With DFT-r2SCAN, we obtain for monoclinic KNa3WO5 (C2/m, monoclinic) a r2SCAN gap without the coupling of 4.26 eV. With r2SCAN+rVV10, we obtain for orthorhombic ScSe5 (Cmcm, orthorhombic) a daylight through a 10 nm film of 42 %, a width of hyperbolic range of 1.00 eV and a mean interband ε2 from 800 to 2500 nm of 10. Calculations on tetragonal NbRh5Zn2 (I4/mmm, tetragonal) with DFT-r2SCAN yield a formation energy of -0.49 eV per atom. Calculations on tetragonal MnAlSi (P4/nmm, tetragonal) with DFT-r2SCAN yield a log moment slope with log volume of 1.55 and a hydrostatic bulk modulus of 134 GPa. With DFT-r2SCAN, we obtain for orthorhombic Sc2Fe5SiB2 (Pbam, orthorhombic) a net magnetic moment of 0.00 μB per atom. Calculations on trigonal LiPbCrCl6 (P-31c, trigonal) with r2SCAN+U yield a volume of 24.2 Å³ per atom. Calculations on Hf4CoP (P4/mcc) with DFT-r2SCAN yield an interband ε2 (3 eV) of 16 and an interband ε2 (5 eV) of 9.6. With DFT-r2SCAN, we obtain for tetragonal Ca2Ag3InGa4 (P-4m2, tetragonal) a unscreened plasma energy of free electrons of 5.84 eV, a least unscreened plasma energy over polarisations of 5.10 eV, a lowest plasmon of 11.85 eV, a plasmonic quality −ε1/ε2 at 633 nm of 0.92, a sunlight absorbed by an opaque piece of 31 % and a daylight through a 10 nm film of 37 %. With r2SCAN+U, we obtain for monoclinic CeInCl4 (C2/c, monoclinic) a volume of 33.2 Å³ per atom. Calculations on orthorhombic Ca2Au3Si (Pmm2, orthorhombic) with DFT-r2SCAN yield a calculated band gap with spin-orbit coupling of 0.00 eV. With DFT-r2SCAN, we obtain for cubic NiRhCuAl (F-43m, cubic) a permittivity at 633 nm (ε1) of -3.9 and a permittivity at 633 nm (ε2) of 19. With DFT-r2SCAN, we obtain for hexagonal K3Ge2Nb3O13 (P-62m, hexagonal) an electrons per atom (filled shells, K 3p) of 6.0, a band centre from the valence band top (filled shells, K 3p) of -11.59 eV, an electrons per atom (filled shells, Ge 4s) of 0.5, a band centre from the valence band top (filled shells, Ge 4s) of -7.61 eV, an electrons per atom (filled shells, Ge 4p) of 1.0 and a band centre from the valence band top (filled shells, Ge 4p) of -4.31 eV. Calculations on rhombohedral Cs4Tl2O (R-3m, rhombohedral) with DFT-r2SCAN yield a nearest neighbours (Cs–O) of 2.78 Å and a nearest neighbours (Tl–Tl) of 3.21 Å. With r2SCAN+rVV10, we obtain for orthorhombic AgMgTe2 (Amm2, orthorhombic) a reflectance (450 nm) of 19 %, a reflectance (550 nm) of 22 %, a reflectance (633 nm) of 38 % and a reflectance (650 nm) of 42 %. With DFT-r2SCAN, we obtain for La2Cu2Ge3 (Cmcm) a states at the Fermi level of 0.20 per eV per atom. With DFT-r2SCAN, we obtain for rhombohedral KRhO2 (R-3m, rhombohedral) a field gradient Vzz (O) of -5.45 ×10²¹ V/m², a field gradient's asymmetry (O) of 0.00, a quadrupole coupling size (O) of 3.37 MHz and a highest NQR line (O) of 1.01 MHz.